When the reaction O-H* + butanal → O-(butanal·H)* on a-SiO2 slab with 4.1 surface OH per nm² (in-plane cell area 1.45 nm², pressure of the gas 10 Pa) is calculated with transition-state theory on ωB97M-V//r²SCAN+rVV10 (remark: r2SCAN+rVV10 missed its lab check on sticking probabilities; one patch of a glass that a learned potential made; the product can fall back, so it assumes a further step that takes 1 s; the slab has a lower form), the common logarithm of the net per-site reaction rate in s⁻¹ at 150 °C, competition from other reactions ignored is -7.2, the common logarithm of the net per-site reaction rate in s⁻¹ at 250 °C, competition from other reactions ignored is -8.6, the common logarithm of the net per-site reaction rate in s⁻¹ at 350 °C, competition from other reactions ignored is -9.5 and the common logarithm of the net per-site reaction rate in s⁻¹ at 450 °C, competition from other reactions ignored is -10.2.